Computed values

SiO2 on polar GaN surfaces, model's 4 Ga atoms bonded to three O and one N in the amorphous SiO2 in a stack by PBEsol on HSE06 geometries (remark: atoms' shifts narrowly missed their lab check; one small model of the interface; includes this model's interface dipole) → average initial-state Ga 2p core-level shift relative to the mean binding energy inside the GaN -0.74 eV, min. initial-state Ga 2p CLS (vs. GaN interior average) -0.94 eV, maximum initial-state Ga 2p binding energy with the mean line inside the GaN taken as zero -0.40 eV
Al2O3/cation-terminated In0.5Ga0.5As(001), model's 6 Ga atoms bonded to two As and two O in the In0.5Ga0.5As in a stack by PBEsol on HSE06 geometries (remark: atoms' shifts narrowly missed their lab check; one small model of the interface; the alloy is an ordered stand-in) → average initial-state Ga 2p core-level shift relative to the mean binding energy inside the In0.5Ga0.5As -0.46 eV, min. initial-state Ga 2p CLS (vs. In0.5Ga0.5As interior average) -1.00 eV, maximum initial-state Ga 2p binding energy with the mean line inside the In0.5Ga0.5As taken as zero -0.07 eV
a-SiO2 on (-201)-oriented β-Ga2O3, model's 25 Ga atoms bonded to six O in the β-Ga2O3 in a stack by PBEsol on HSE06 geometries (remark: atoms' shifts narrowly missed their lab check; one small model of the interface) → mean initial-state Ga 2p binding-energy shift (relative to the mean line inside the β-Ga2O3) -0.13 eV, lowest initial-state Ga 2p binding-energy shift (relative to the mean line inside the β-Ga2O3) -0.79 eV, highest initial-state Ga 2p binding-energy shift (relative to the mean line inside the β-Ga2O3) 0.46 eV